Calculated properties

Crystal	System	Theory	Remark	Result
amorphous InZnO_x (In/Zn = 2/1)	In atom (bonded to 6 O; to 5 O without the defect; 3.55 Å from the defect) at an O vacancy with one H 2.8 Å away (charge -1; as H on metal; the missing O was bonded to 3 In; the metals nearest to the vacant site are In at 1.4 Å, Zn at 2.0 Å, Zn at 2.4 Å, In at 2.5 Å and Zn at 3.2 Å)	r2SCAN	such values missed their lab check, which had only other elements; a learned potential made the glass; the structure isn't a minimum in HSE06; it may ionize in a larger cell; metals trap two of the electrons, and in HSE06 such forms are almost never as stable as charge +1	C_Q(¹¹⁵In) -107 MHz; electric field gradient asymmetry parameter 0.68
amorphous 4:1:1 indium-gallium-zinc oxide	In atom (bonded to 5 O; 3.96 Å from the defect) at an O vacancy (charge +2; the missing O was bonded to 2 In and 1 Zn; nearest metals Zn at 1.9 Å, In at 1.9 Å, In at 2.3 Å, In at 3.1 Å and In at 3.2 Å)	r2SCAN	such values missed their lab check, which had only other elements; a learned potential made the glass; the sign means little, as η is near 1	C_Q(¹¹⁵In) -210 MHz; electric field gradient asymmetry parameter 0.96
amorphous In-Ga oxide (In:Ga = 2:1)	In atom (bonded to 6 O and 1 H; to 6 O without the defect; 2.27 Å from the defect) at interstitial H (charge -1; as H on metal; nearest metals In at 1.8 Å, In at 2.3 Å, Ga at 2.5 Å, In at 3.2 Å and Ga at 3.5 Å)	r2SCAN	such values missed their lab check, which had only other elements; a learned potential made the glass; usually not the lowest form at this charge	C_Q(¹¹⁵In) 203 MHz; electric field gradient asymmetry parameter 0.74
amorphous 3:1:1 indium-gallium-zinc oxide	In atom (bonded to 5 O; 3.77 Å from the defect) at an O vacancy (charge 0; the missing O was bonded to 3 In; nearest metals In at 1.7 Å, In at 1.9 Å, In at 2.0 Å, In at 3.6 Å and Zn at 3.7 Å)	r2SCAN	such values missed their lab check, which had only other elements; a learned potential made the glass	C_Q(¹¹⁵In) -229 MHz; electric field gradient asymmetry parameter 0.61
amorphous InZnO_x (In/Zn = 5/1)	In atom (bonded to 5 O; 3.31 Å from the defect) at an O vacancy holding two H (charge +2; as one H on metal and a hydroxyl; the missing O was bonded to 2 In and 1 Zn; nearest metals Zn at 1.8 Å, In at 2.2 Å, In at 2.5 Å, In at 3.4 Å and In at 3.4 Å)	LAK on r²SCAN geometries	such values missed their lab check, which had only other elements; a learned potential made the glass; the sign means little, as η is near 1	C_Q(¹¹⁵In) -180 MHz
amorphous InGaO_x (In/Ga = 1/1)	In atom (bonded to 6 O; 3.70 Å from the defect) at an O vacancy with one H 2.6 Å away (charge -1; as H on metal; the missing O was bonded to 2 In and 1 Ga; the metals nearest to the vacant site are Ga at 1.6 Å, In at 1.9 Å, In at 2.0 Å, Ga at 3.6 Å and In at 3.7 Å)	HSE06 on r²SCAN geometries	such values missed their lab check, which had only other elements; a learned potential made the glass; metals trap two of the electrons, and in HSE06 such forms are almost never as stable as charge +1; the sign means little, as η is near 1	C_Q(¹¹⁵In) -164 MHz
amorphous In-Ga oxide (In:Ga = 1:2)	In atom (bonded to 6 O; 3.28 Å from the defect) at interstitial H (charge -1; as a hydroxyl; nearest metals Ga at 2.4 Å, Ga at 2.5 Å, Ga at 2.7 Å, Ga at 2.8 Å and In at 3.2 Å)	LAK on r²SCAN geometries	such values missed their lab check, which had only other elements; a learned potential made the glass; it may ionize in a larger cell; metals trap two of the electrons, and in HSE06 such forms are almost never as stable as charge +1	C_Q(¹¹⁵In) -266 MHz
amorphous-phase InGaZnO₄	In atom (bonded to 6 O; 2.93 Å from the defect) at an O vacancy with one H 2.3 Å away (charge -1; as H on metal; the missing O was bonded to 1 In and 2 Ga; the metals nearest to the vacant site are Ga at 1.5 Å, Zn at 1.6 Å, Zn at 2.3 Å, Ga at 2.5 Å and Ga at 3.0 Å)	r2SCAN	such values missed their lab check, which had only other elements; a learned potential made the glass; metals trap two of the electrons, and in HSE06 such forms are almost never as stable as charge +1; the sign means little, as η is near 1	C_Q(¹¹⁵In) 150 MHz; electric field gradient asymmetry parameter 0.92